Computed values

CaLaCoNi (Amm2) | PBEsol | density of states N(E) averaged over approximately EF ± 0.2 eV 0.619 states/eV per atom | average electron speed at the Fermi level 2.014 10⁵ m/s
beta-HfMo2O8 (C2/c), +2% biaxial strain in the (001) plane, other dimensions held | r2SCAN (remark: without LO-TO splitting) | top zone-centre optical mode 1024 cm^-1
TiZrTaSe6 (P3m1), +1.5% biaxial strain in the (0001) plane, other dimensions held | HSE06 | calculated energy band gap 0.0 eV
hcp elemental silver, +1% biaxial strain in the (11-20) plane | TPSS | density of states N(E) averaged over approximately EF ± 0.2 eV 0.281 states/eV per atom | average electron speed at the Fermi level 13.59 10⁵ m/s
GaAl₄PSb₄ (R3m), +3% biaxial strain in the (0001) plane | r²SCAN+SOC | mean atomic volume 29 Å³/atom
InB₃N₄ (P-4m2) | r²SCAN+D3(BJ) | formation energy -0.6 eV/atom
KLiTe (P-6m2) | PET-MAD-S 1.6+D3(BJ) (machine-learned potential) | formation energy -1.2 eV/atom
Fr₄SeS₅ (Cm) | r2SCAN | mean atomic volume 37 Å³/atom